Simulation summary

Crystal  System  Functional  Remark  Result
inward migration of F at the ZrSi2(021) surface with Si termination  a, b, c with c < a < b, 9.8 atoms of F per nm² adsorbed (6 per cell), weakest-bound atom's move from its most favourable surface site to its most favourable site at most 2.58 Å below the surface, the others remaining on the surface  rev-vdW-DF2  not checked against measurements; a whole plane shifted sideways, so it may depend on the slab's size; the saddle leads to a state with another adatom moved  overall barrier (without zero-point energy) 4.11 eV; zero-point correction to the barrier 0 eV; rate prefactor (300 °C) 2.8e+12 s⁻¹
amorphous mixed oxide of indium, gallium and zinc in the atomic proportions 1:4:1  Ga atom (bonded to 6 O at 1.89 to 2.24 Å), quenched sample no. 8, free of defects  r²SCAN  such values missed their lab check; a learned potential made the glass  quadrupole coupling C_Q of ⁷¹Ga -19.6 MHz; field-gradient asymmetry η 0.47
gas-phase conversion of PtH2F4 to PtH3F3 via protonolysis by H2 with release of HF  -  ωB97X-D3(BJ)  a species has a lower, rearranged form  Pt-H distance (new bond in the first product) 1.55 Å; Pt-H Mayer bond order (new bond in the first product) 0.85; Hirshfeld charge on the Pt in the first product 0.66 e
polar orthorhombic (Pca21) Hf0.25Zr0.75O2 with Ca on 6.25% of the cation sites and compensating vacancies on 3.12% of the O sites  stress-free, one quasi-random Zr23Hf7Ca2O62 cell, lowest unconstrained path found for polarization reversal in 32 formula units  r²SCAN+rVV10  -  volume per cation site (at the transition state) 33.71 Å³; calculated band gap (at the transition state) 3.9 eV
diamond cubic elemental silicon  Bi_Si-V_Si complex, charge 0, spin 1/2, about Cs symmetry, nucleus: Si with 4 Si at 2.36 Å, 6.66 Å from the atom with the most spin  DD-PBE0 on HSE06 geometries  the ground state is unsure; may be spin-contaminated  net spin on the atom (in its Voronoi cell) -0.026 electrons
reactant-side complex (gas-phase protolysis, BCl3 + CH3C(O)OH → BCl2OC(CH3)(O) + HCl)  singlet state  r²SCAN-D4//ωB97X-D3(BJ)  not checked against measurements  enthalpy at 298 K relative to the separated reactants -58.6 kJ/mol
hafnon (hafnium(IV) silicate)  La_Hf-V_O complex, q = -2, S = 1/2, approximate Cs symmetry  r²SCAN on HSE06 geometries  -  net spin on all the Hf atoms 0.42 electrons; net spin on all the La atoms 0.18 electrons; net spin on all the O atoms 0.25 electrons; net spin on all the Si atoms 0.15 electrons
w-aluminium nitride  Ni_Al center, charge +1, spin 1, about C3v symmetry, nucleus: Al with 4 N at 1.87 to 1.94 Å, 3.13 Å from the atom with the most spin, mean of 3 alike  HSE  may be spin-contaminated; the isotropic part lacks core polarization  isotropic ²⁷Al hyperfine coupling a 7.51 MHz; axial ²⁷Al hyperfine coupling b (A∥ = a + 2b) 0.52 MHz